DFT results

Task: estimate the r2SCAN meta-GGA result for EuNb2B6 (P6/mmm, hexagonal).
Answer: B0 223 GPa

Task: estimate the r2SCAN meta-GGA result for AgMn2FeSe4 (Pmn2_1, orthorhombic).
Answer: calculated Eg 0.61 eV

Task: estimate the r2SCAN+rVV10 result for bismuth copper oxytelluride (P4/nmm, tetragonal).
Answer: mass density 8.99 g/cm³, E_hull (compound itself excluded from the hull) 23 meV per atom and cohesive energy 3.65 eV/atom

Task: estimate the r2SCAN+U result for ZnCoO(PO4) (C2/c).
Answer: magnetic moment per atom 0.00 Bohr magnetons per atom

Q: What does r2SCAN+rVV10 give for ZnBe3MnS5 (P3m1, trigonal)?
A: The formation energy from the elements is -1.10 eV/atom.

Q: What does r2SCAN+U+rVV10 give for MnNbBr6 (C2) (remark: the magnetic order is undecided)?
A: The largest atom-resolved magnetic moment is 4.51 Bohr magnetons, the μ_0M_s is 0.00 T and the energy gain of the FM state over the most stable alternative spin configuration is 0.0 meV per magnetic atom.

Q: What does r2SCAN+rVV10 give for Ca2MnI6 (R-3)?
A: The largest atom-resolved magnetic moment is 4.58 Bohr magnetons, the μ_0M_s is 0.00 T and the energy gain of the FM state over the most stable alternative spin configuration is -1 meV per magnetic atom.

Task: estimate the r2SCAN meta-GGA result for PdPt2Cu (P4/mmm, tetragonal).
Answer: mass density 16.25 g/cm³, E_hull (compound itself excluded from the hull) 12 meV per atom, cohesive energy 4.94 eV/atom and total DOS at the Fermi energy 0.87 per eV per atom

Q: What does rev-vdW-DF2 give for AsOCl3 (P21/m)?
A: The magnetic moment per atom is 0.00 Bohr magnetons per atom.

Q: What does DFT (HSE06) give for BaMn2O3 (Immm, orthorhombic)?
A: The HSE06 starting-point band gap for G0W0 is 2.67 eV.

Task: estimate the r2SCAN meta-GGA result for SrPtF6 (R-3m).
Answer: atomic volume 13.3 Å³/atom

Q: What does r2SCAN meta-GGA give for Na3Cr3Ti2O10 (Cm, monoclinic)?
A: The largest atom-resolved magnetic moment is 2.36 Bohr magnetons, the μ_0M_s is 0.00 T and the energy gain of the FM state over the most stable alternative spin configuration is -29 meV per magnetic atom.